{"compound": "BeAu", "space_group": "P2₁3, #198", "system": "DFT-r2SCAN optimised crystal structure", "method": "r²SCAN with spin–orbit coupling", "product ρλ of resistivity and mean free path (constant mean free path) [×10⁻¹⁶ Ω m²]": 15.0}
{"compound": "β-Ga₂O₃", "space_group": "C2/m, #12", "system": "diffusion of interstitial Cu, path: the lowest for long-range travel along one line, charge +2", "method": "HSE06", "remark": "not checked against measurements", "migration barrier [eV]": 0.28}
{"compound": "Cl⁻ production by DEA to gas-phase V(CF₃)Cl₃ with V(CF₃)Cl₂ as the neutral fragment", "method": "PBE0-D3(BJ)//ωB97X-D3(BJ)", "remark": "not checked against measurements", "thermochemical threshold energy at 0 K [eV]": -0.25}
{"compound": "clean Si(001)-2×1", "system": "reaction AsH2C(CH3)3(g) → AsHC(CH3)3* + H* (dissociative adsorption) at neighbouring atoms of two dimers in one row (bare Si and bare Si), 2.36 nm² cell", "method": "RPBE//r²SCAN+rVV10", "remark": "not checked against measurements", "adsorption energy before reaction (negative if bound) [eV]": -0.57}
{"compound": "O at an interstitial site in low-density amorphous InGaZnO₄, ρ = 4.75 g cm⁻³", "system": "where the defect of charge 0 is a peroxide species, first O coordinated to Ga at 1.91 Å and In at 2.21 Å, second to Zn at 2.06 Å and In at 2.22 Å", "method": "HSE06", "remark": "a learned potential made the glass; not checked against measurements, and a related check on crystals missed; the RPA puts such levels lower in energy; one site in one model", "transition level below conduction band (0/-2) [eV]": 1.11}
{"compound": "the gas-phase reaction CaEt2 → CaEt + Et", "method": "a collision-limit estimate on ωB97M(2)//PBE0-D3(BJ)", "remark": "not checked against measurements", "log10 of an upper bound on the high-pressure rate constant in s⁻¹ (200 °C)": -0.4, "log10 of an upper bound on the high-pressure rate constant in s⁻¹ (300 °C)": 2.9, "log10 of an upper bound on the high-pressure rate constant in s⁻¹ (400 °C)": 5.3}
{"compound": "tantalum atom replacing molybdenum next to a missing sulfur atom in a free-standing 2H-MoS₂ monolayer", "method": "HSE06", "remark": "not checked against measurements", "formation energy when neutral (from bcc Ta, bcc Mo and α-S) [eV]": 2.36}
{"compound": "adlayer of atomic Ti on Si/Ti-terminated C54-TiSi2(131) (axes a < b < c)", "system": "supercell area of 1.11 nm²", "method": "rev-vdW-DF2", "remark": "the program warned about an electronic state", "work function (16.3 per nm²) [eV]": 3.88, "mean Bader charge per adsorbate (16.3 per nm²) [e]": 0.21}
{"compound": "Nb", "space_group": "Im-3m", "system": "off-center Cl on Nb's site", "method": "PBEsol + defect scattering theory", "residual resistivity in the dilute limit [μΩ cm per at.%]": 5.76}
{"compound": "Cu", "space_group": "Fm-3m, #225", "system": "Ta_Cu + C_i defect complex, 108-site cell, d_pair = 1.98 Å, 4 host neighbors in common, CN(C–Cu) = 5", "method": "RPBE on rescaled r²SCAN geometries", "remark": "not checked against measurements", "binding energy (positive if they attract) [eV]": 0.978}
{"compound": "a-InZnO (In:Zn = 1:3)", "system": "O atom (neighbours Zn at 1.93 Å (which has 4 O), Zn at 1.98 Å (4 O), Zn at 2.00 Å (5 O), Zn at 2.18 Å (5 O)), defect-free, melt-quenched sample 2, broadened by 1 eV, energy scale aligned to the experimental peak of ZnO", "method": "LAK with a full core hole on r²SCAN geometries", "remark": "such values missed their lab check; a learned potential made the glass", "onset of the O K-edge absorption (where the cross-section reaches 0.25 Mb) [eV]": 531.80, "centroid of the O K-edge absorption (over 528 to 548 eV) [eV]": 538.35, "peak energy of the O K-edge absorption (1st of 2 peaks) [eV]": 535.1, "peak energy of the O K-edge absorption (2nd of 2 peaks) [eV]": 536.8}
{"compound": "short-circuited metal-insulator-metal stack (metal: Cu(111), insulator: wurtzite Al₀.₈₆Sc₀.₁₄N(0001))", "system": "thickness 8 cation planes, cation-ordered alloy (zigzag chains of the less abundant cation), fcc-Cu strained in plane to the ferroelectric, atomically sharp interfaces, monodomain", "method": "PBEsol on r²SCAN+rVV10 geometries", "remark": "the same calculation in HSE06 missed its lab check", "electron barrier (interface that the polarization points away from) [eV]": 1.74, "electron barrier (interface that the polarization points toward) [eV]": 1.64, "hole barrier (interface that the polarization points away from) [eV]": 1.60, "hole barrier (interface that the polarization points toward) [eV]": 1.70}
{"compound": "InGaZnO₄:W (R3m) at a doping concentration of 7.7×10²⁰ cm⁻³ (6.25% of In replaced)", "system": "crystal with Ga and Zn in separate layers, periodic array of neutral dopants, at the undoped r2SCAN lattice, site symmetry 3m, no spin-orbit coupling", "method": "TASK on r²SCAN geometries", "remark": "not checked against measurements; dopant states pin the Fermi level, so the carrier count is an estimate", "share of the conduction band edge on W [%]": 9.5, "spin splitting of the conduction band edge (minority minus majority) [eV]": 0.100}
{"compound": "interstitial O in amorphous In-Ga oxide (In:Ga = 2:1)", "system": "at a site where it rests at charge 0 as a peroxide ion, with O bonded to Ga at 1.98 Å, In at 2.26 Å, and O bonded to In at 2.22 Å, In at 2.24 Å", "method": "HSE06 (relaxed in HSE06)", "remark": "a learned potential made the glass; not checked against measurements, and a related check on crystals missed; one site in one model", "transition level below conduction band (0/-1) [eV]": 0.35, "transition level below conduction band (-1/-2) [eV]": 1.21, "transition level above valence band (0/-2) [eV]": 1.66, "transition level above valence band (0/-1) [eV]": 2.09, "transition level above valence band (-1/-2) [eV]": 1.23}
{"compound": "rock-salt MgO supercell with 1 of its 16 Mg atoms replaced by Ba", "system": "stress-free, space group Im-3m", "method": "r²SCAN+rVV10", "remark": "not checked against measurements", "effective coordination number of Ba": 6, "largest displacement of Ba from its ideal site [Å]": 0.00, "largest displacement of O from its ideal site [Å]": 0.24}
{"compound": "methylated amorphous SiO2 (a model of SiOCH), with 2.8 Si-CH3 and 1.4 OH per nm²", "system": "reaction O-H* + Ru(EtCp)2 → O-Ru(EtCp)* + EtCpH (Ru(EtCp)2 = bis(ethylcyclopentadienyl)ruthenium) at a full inhibitor layer of acetic acid (bound by AcOH + OH* → C2H3O2* + H2O; 0.7 per nm²), 1.45 nm² cell", "method": "rev-vdW-DF2//r²SCAN+rVV10", "remark": "not checked against measurements; one patch of a glass that a learned potential made; the slab may have a lower form", "transition-state energy (relative to the separated reactants) [eV]": 1.74, "activation barrier (from the adsorbed state) [eV]": 2.36, "shift of the transition-state energy by the inhibitor (inhibited less uninhibited surface, each at its best site) [eV]": 0.54, "reaction energy (from the separated reactants to the adsorbed products) [eV]": 1.00, "reaction energy (from the separated reactants to the separated products) [eV]": 2.48}